## hydroxylated α-Al2O3(0001) surface with 15.3 bridging OH groups per nm², Zn atom (bonded to 2 Cl, and to 2 O of the surface) of intact adsorbed ZnCl2, coverage 0.73 per nm²
r2SCAN+rVV10 results
length of the Zn–Cl bond: 2.19 angstrom
length of the shortest bond from zinc to surface oxygen: 2.06 angstrom
maximum bond length r_max(Zn–O_surf): 2.10 angstrom
height h above the top non-H atom of the adsorbate-free slab: 1.7 angstrom